DFT results

BEEF-vdW predicts that Mn8Cr (space group I4/mmm) has a net magnetic moment of 0.64 μB per atom. GGA-PBEsol gives Ca2RuNbO6 (space group C2/m) a net magnetic moment of 0.10 μB per atom. EV93 gives Ba2EuSb2 (space group P-3m1) a net magnetic moment of 1.40 μB per atom. DFT-LDA predicts that CrIr7 (space group Fm-3m) has a net magnetic moment of 0.10 μB per atom. GGA-PBEsol gives Fe5Pd6Ge (space group Immm) (on the lattice of Fe5Ni6Ge) a net magnetic moment of 1.15 μB per atom. r²SCAN gives Co3P2O8 (space group P-1) (remark: doubtful: two programs disagree under PBEsol) a net magnetic moment of 0.69 μB per atom. TPSS gives MnCoPtAl (space group F-43m) (+1% biaxial strain in the (110) plane, other dimensions held) a net magnetic moment of 1.25 μB per atom. HSE gives Fe6IrAl (space group R-3m) a net magnetic moment of 2.27 μB per atom. AM05 gives CaCu5-type YCo5 (+1% uniaxial strain along [11-20]) a net magnetic moment of 1.14 μB per atom. As measured, unstrained YCo5 (CaCu5 type, P6/mmm) has a saturation moment per atom of 1.37 μB (1.4 K). GGA-PBEsol predicts that RbAmO2F2 (space group R-3m) (+1.5% biaxial strain in the (11-20) plane) has a net magnetic moment of 0.67 μB per atom. HISS gives TiCo6Si5 (space group Cmmm) (at 6 GPa) a net magnetic moment of 0.50 μB per atom. rVV10 predicts that C4H8CuN2O4 (space group P2_1/c) has a net magnetic moment of 0.05 μB per atom.